Task: estimate the SevenNet-0 (machine-learned potential) result for Rb1 S4 Sc2 Tl1 [P-6m2].
Answer: elastic constant C44 18.09 GPa, Poisson's ratio (Hill average) 0.295, longitudinal speed of sound in a polycrystal 4.176 km/s, transverse speed of sound in a polycrystal 2.252 km/s and elastic Debye temperature 258.6 K

Task: estimate the DFT-LDA result for fcc iridium [Fm-3m].
Answer: density of states within about 0.2 eV of the Fermi level 0.895 states/eV per atom and mean Fermi velocity 8.078 10⁵ m/s

Q: What does PBE0@PBE give for Li1 Rb1 Se1 [P4/nmm] (under uniaxial strain of -2.4% in the [100] direction)?
A: The calculated band gap is 4.1 eV.

Task: estimate the HSE06+D3 result for Ge2H4O2SSe [Pc] (at 4 GPa).
Answer: longest distance from H to its first shell of neighbours 1.513 Å and change in volume -15.56 %

Q: What does rVV10 give for Fe3 Ga4 Mn2 [P-3m1] (at 12 GPa) (remark: doubtful)?
A: The volume is 12 Å³ per atom.

Q: What does v2-sregTM give for Ti5Co4Pt [P4/mmm]?
A: The density of states within about 0.2 eV of the Fermi level is 0.784 states/eV per atom, the spin polarisation near the Fermi level is 54.01 % and the largest spin moment on one atom is 0.960 μB.

Q: What does PET-OMat-S (machine-learned potential) give for As4 In2 Sn1 Zn1 [I-42m]?
A: The shear modulus (Hill average) is 26.27 GPa, the Young's modulus (Hill average) is 67.09 GPa, the elastic constant C11 is 72.31 GPa, the elastic constant C12 is 39.12 GPa, the elastic constant C13 is 38.78 GPa and the elastic constant C33 is 73.38 GPa.

Task: estimate the GGA-PBEsol result for F6 Ga1 Sb1 [R-3] (remark: doubtful).
Answer: hole mass (harmonic mean over directions) 2.278 m_e

Task: estimate the r²SCAN result for Cd1 Se5 Sn4 [I4/m] (at 1.5 GPa).
Answer: volume 26 Å³ per atom

Q: What does r2SCAN+D3(BJ) give for HfTe2 [P63mc] (-0.8% biaxial strain in the (0001) plane)?
A: The volume is 31 Å³ per atom.

Task: estimate the r²SCAN result for B1 Ce1 Ir3 [Pm-3m].
Answer: spin polarisation near the Fermi level 75.33 % and largest spin moment on one atom 0.261 μB

Q: What does r2SCAN+rVV10 give for Cu2 Li1 Y2 [P4/mbm] (at 4 GPa)?
A: The calculated band gap is 0.0 eV.

Q: What does MACE-MPA-0 (machine-learned potential) give for As4 Be1 Si2 Zn1 [I-42m]?
A: The lowest optical phonon at the zone centre (negative if imaginary) is 91.69 cm⁻¹.

Q: What does revTPSS give for ordered HfW0.5Mo0.5Cr [C2/m] (remark: doubtful: it includes the strain energy of another functional's geometry)?
A: The formation energy is -0.1 eV per atom.

Task: estimate the SevenNet-0 (machine-learned potential) result for Y3PtZn2 [P-3m1] (remark: without LO-TO splitting).
Answer: highest zone-center phonon 155 cm⁻¹

Task: estimate the PET-OMat-S (machine-learned potential) result for B1 In1 Sb4 Sc2 [P-4m2] (remark: without LO-TO splitting).
Answer: highest zone-center phonon 452 cm⁻¹